Computed values

* (001)-oriented orthorhombic Ti<sub>3</sub>B<sub>3</sub>N surface in Cmcm, no. 63, 7.5 Å thick film: DFT (LDA) vacuum work function 4.11 eV
* Ba2CdBi2 in Cmc21, (100) surface, 10.0 Å film: r2SCAN+rVV10 calculated band gap 0.59 eV
* orthorhombic Mo<sub>2</sub>Ir<sub>5</sub>Pt in Amm2, no. 38: PBEsol+DMFT maximum long-time d-shell magnetic moment in the paramagnetic phase 0.101 μ_B, largest instantaneous d-electron local moment 1.764 μ_B, quasiparticle mass renormalization 1.039
* lithium niobate-type magnesium metatitanate: PBEsol+U calculated largest spacing between adjacent energy levels near the Fermi level 3.649 eV, calculated energy gap between occupied and unoccupied states 3.649 eV; vs experimental value: MgTiO3 (geikielite, R-3): band gap = 3.7 eV
* monoclinic rubidium hydrogen sulfide (RbHS) in P2<sub>1</sub>/m, no. 11, Vac<sub>Rb</sub><sup>0</sup>, 36 atoms per supercell: DFT (LDA) calculated largest spacing between adjacent energy levels near the Fermi level 2.942 eV, calculated energy gap between occupied and unoccupied states 0.000 eV
* (010)-oriented monoclinic Ti<sub>2</sub>Mo<sub>3</sub>Si<sub>4</sub> surface in P2<sub>1</sub>/c, no. 14, 13.2 Å thick film: DFT-HSE06 calculated band gap 0.00 eV
* monoclinic WAl<sub>3</sub> in C2/m, no. 12, Zr<sub>W</sub> (11-fold site), x_Zr = 25%: DFT-r2SCAN density of states within about 0.4 eV of the Fermi energy 0.324 states/eV per atom
* (0001)-oriented hexagonal MnFe<sub>3</sub> surface in P6<sub>3</sub>/mmc, no. 194, 9.7 Å thick film: SevenNet-0 (machine-learned potential) specific surface energy 1.45 J/m2
* hexagonal LiBaSb in P6<sub>3</sub>/mmc, no. 194, Vac<sub>Li</sub><sup>0</sup>, 24-atom cell, chemical potentials of the pure elements: DFT-HSE06 (remark: doubtful: it includes the strain energy of another functional's geometry) defect formation energy 1.83 eV
* (10-10)-oriented hexagonal barium bromide surface, 7.3 Å thick film: vdW-DF-cx electron affinity χ 2.16 eV
* HfNb2Te6 in C2/m, sheet, 2 layers: r2SCAN+rVV10 density of states within about 0.2 eV of the Fermi energy 0.606 states/eV per atom
* rhombohedral RbZn<sub>4</sub>P<sub>3</sub> in R-3m, no. 166, Vac<sub>P</sub><sup>0</sup> (4-fold site), 32 atoms per supercell: DFT-PBEsol (remark: doubtful: the moment doesn't fit the electron count, so bands are partly filled on this k-mesh) cell spin magnetic moment 0.556 μ_B, largest atomic spin magnetic moment 0.061 μ_B
* rhombohedral MgHf<sub>2</sub>Rh<sub>4</sub>Zn in R-3m, no. 166, Rh<sub>Zn</sub><sup>0</sup>, 32 atoms per supercell: DFT-r2SCAN mean radial displacement of the defect's first coordination shell (positive outward) 0.064 Å, maximum host-atom displacement Δr<sub>max</sub> 0.066 Å
* (101)-oriented tetragonal TiAu<sub>4</sub> surface in I4/m, no. 87, 6.7 Å thick film: PBEsol+DMFT maximum long-time d-shell magnetic moment in the paramagnetic phase 0.455 μ_B, largest instantaneous d-electron local moment 1.705 μ_B, quasiparticle mass renormalization 1.306
* tetragonal Pd<sub>5</sub>AuCu<sub>2</sub> in I4/mmm, no. 139, Pt<sub>Cu</sub>, substituted fraction x = 1/8: DFT-HSE06 substitution energy 0.22 eV
* (100)-oriented orthorhombic TiPt<sub>5</sub> surface in Cmmm, no. 65, 9.7 Å thick film: DFT-r2SCAN vacuum work function 5.16 eV
* cubic Mn<sub>7</sub>Co in Fm-3m, no. 225, Ga<sub>Co</sub>, substituted fraction x = 1/4: DFT-PBEsol (remark: doubtful) density of states within about 0.4 eV of the Fermi energy 1.265 states/eV per atom, spin polarisation in the vicinity of the Fermi level 6.08 %, cell spin magnetic moment 6.199 μ_B, largest atomic spin magnetic moment 1.089 μ_B
* ZrGe3O8 in P2: DFT (LDA) electron effective mass 0.38 m_e
* tetragonal Sr<sub>2</sub>CaPd<sub>3</sub>Sb<sub>4</sub> in P-4m2, no. 115, Pd<sub>Sb</sub><sup>0</sup> (site 2 of 3), 30 atoms per supercell: AM05 density of states within about 0.4 eV of the Fermi energy 0.459 states/eV per atom
* (11-20)-oriented hexagonal RbAuTe surface in P6<sub>3</sub>/mmc, no. 194, 7.0 Å thick film: DFT-PBEsol VBM depth below vacuum 4.28 eV
* Nb2Sn3S10 in C2/m, sheet, 2 layers: DFT-r2SCAN electron affinity χ 5.71 eV
* tetragonal Ti<sub>2</sub>PdCu<sub>2</sub> in P4/nmm, no. 129, Ti<sub>Pd</sub><sup>0</sup>, 40 atoms per supercell: DFT-r2SCAN mean radial displacement of the defect's first coordination shell (positive outward) 0.013 Å, maximum host-atom displacement Δr<sub>max</sub> 0.089 Å
* orthorhombic RuCo<sub>4</sub>Al<sub>5</sub> in Cmmm, no. 65: PBEsol+DMFT calculated band gap 0.00 eV
* triclinic Te<sub>2</sub>O<sub>3</sub>F<sub>2</sub> in P-1, no. 2: rev-vdW-DF2 formation energy from the elements -1.57 eV per atom
* macedonite (lead titanium oxide), Ru<sub>Pb</sub>, substituted fraction x = 1/8: PET-OMat-S (machine-learned potential) (remark: doubtful: it relaxed to a cell whose proportions differ from the given one's by over 8%) substitution energy 3.16 eV
* tetragonal ZrPd<sub>2</sub>Si<sub>2</sub> in I4/mmm, no. 139: AM05 density of states within about 0.4 eV of the Fermi energy 0.518 states/eV per atom
* Y2Sc2GaN5 in R3m, neutral Y vacancy (site 2 of 2), 30-atom cell, from the pure elements: DFT-r2SCAN defect formation energy 9.08 eV
* trigonal Mn<sub>2</sub>Ga<sub>2</sub>Se<sub>5</sub> in P-3m1, no. 164, atomically thin sheet, 2L: PBEsol+DMFT (remark: not the ground state) maximum long-time d-shell magnetic moment in the paramagnetic phase 4.482 μ_B, largest instantaneous d-electron local moment 4.527 μ_B
* tavorite FeSO<sub>4</sub>F in C2/c, no. 15, Sn<sub>Fe</sub>, substituted fraction x = 1/4: HLE16 (remark: not the ground state) cell spin magnetic moment 14 μ_B, largest atomic spin magnetic moment 4.045 μ_B
* (11-20)-oriented trigonal TlMnSbI<sub>6</sub> surface in P312, no. 149, 7.5 Å thick film: DFT-r2SCAN net spin moment 0.56 μB per atom
* hexagonal Sc<sub>9</sub>SbGe<sub>6</sub> in P-6, no. 174, close dopant pair: DFT-PBEsol density of states within about 0.4 eV of the Fermi energy 0.705 states/eV per atom, pair association energy (negative favors association) 0.461 eV
* SrPd3Au2 in P6/mmm, neutral Sr interstitial, 36-atom cell: DFT-PBEsol density of states within about 0.4 eV of the Fermi energy 0.508 states/eV per atom